Formula & Symmetry & Case & Functional & Phonon frequency below which 50% of the heat is carried for a grain size of 100 nm [cm⁻¹] & Phonon frequency below which 90% of the heat is carried for a grain size of 100 nm [cm⁻¹] \\
\hline
CuCoO$_3$ & R-3, rhombohedral & 600 K & r2SCAN+U & 133 & 265 \\
CoPO4 & Pnma & at 600 K & r2SCAN+U & 87 & 239 \\
Cu3VSeS3 & R3m & at 600 K & r2SCAN & 51 & 75 \\
Ba$_2$Yb(BO$_3$)$_2$Cl & P2$_1$/m, monoclinic & 600 K & r2SCAN & 47 & 255 \\
Sr$_2$Cu$_2$ZrSe$_5$ & C2/m, monoclinic & 300 K & r2SCAN & 53 & 112 \\
LaAs$_2$P & Pm, monoclinic & 300 K & r2SCAN & 72 & 139 \\
Sn$_3$Se$_4$ & R-3m, rhombohedral & 300 K & r2SCAN+rVV10 & 46 & 80 \\
Mg$_6$ZrS$_8$ & Fm-3m, cubic & 300 K & r2SCAN & 94 & 255 \\